hybrid DFT (HSE06) gives the Niᵢ defect in Si₄N₂O₅ glass (remark: this method missed its lab check in oxides; a learned potential made the glass; HSE06 spreads holes too much in silica) a site-to-site standard deviation of the vertical transition level (+1 → 0) relative to the valence band maximum of 0.47 eV. hybrid DFT (HSE06) gives the V_N defect in SiN₁.₃₃₃ glass (remark: this method missed its lab check in oxides; a learned potential made the glass; only 5 of 12 sites gave a value) a site-to-site standard deviation of the vertical transition level (+1 → 0) relative to the valence band maximum of 0.29 eV. hybrid DFT (HSE06) predicts that the Ag_Si defect in Si₂N₂O glass (remark: this method missed its lab check in oxides; a learned potential made the glass; only 2 of 6 sites gave a value) has a site-to-site standard deviation of the vertical transition level (0 → -1) relative to the valence band maximum of 0.58 eV. hybrid DFT (HSE06) gives the Agᵢ defect in Hf₂Si₂N₂O₅ glass (remark: this method missed its lab check in oxides; a learned potential made the glass; only 2 of 6 sites gave a value) a site-to-site standard deviation of the vertical transition level (+2 → +3) relative to the valence band maximum of 0.04 eV.